DFT results

Compound  System  Functional  Remark  Result
amorphous Si2N2O surface (NH2: 1.7 nm⁻², OH: 3.4 nm⁻², NH: 3.4 nm⁻²) with adsorbed ZrCl4  molecular adsorbate, areal density 0.85 nm⁻²  ωB97M-V//r2SCAN+rVV10  not checked against measurements; one small patch, and a learned potential made the glass; the surface is metastable, as it has a lower form  adsorbate binding energy Eb (more negative = stronger binding) -1.90 eV
an N vacancy near the interface of SiO2 on GaN(1-100)  1.8 Å into the GaN from interface 2, at a site bonded to 4 Ga, Fermi level at the VBM of GaN, against N2 molecules  hybrid DFT (HSE06)  one site in one model; not converged with the cell's size; not checked against measurements  formation energy, charge state -2 11.38 eV
solution-phase equilibrium C2O4²⁻ + [Pd(H2O)4]²⁺ ⇌ [Pd(C2O4)(H2O)2]⁰ + 2 H2O (solvent: water)  ligand, in any protonation state: oxalate  DLPNO-CCSD(T)/CBS//B3LYP-D4 plus ωB97M-V/SMD solvation with no outer waters  the same calculation in ωB97M-V/SMD missed its lab check; the method's mean absolute error on like measurements is 9.5 log units  decadic logarithm of the complexation constant at 25 °C 28.3
a free-standing (010) film of 6 cation layers cut from polar orthorhombic (Pca21) Hf0.5Zr0.5O2  polar axis c, Hf and Zr in alternate planes, with 2 HF taken up on each face per 27 Å² cell  r2SCAN+rVV10  not checked against measurements  mean QTAIM charge of the cations in cation plane 1 from the surface (top and bottom averaged) 2.71 e; mean QTAIM charge of the cations in cation plane 2 from the surface (top and bottom averaged) 2.67 e; mean QTAIM charge of the cations in cation plane 3 from the surface (top and bottom averaged) 2.67 e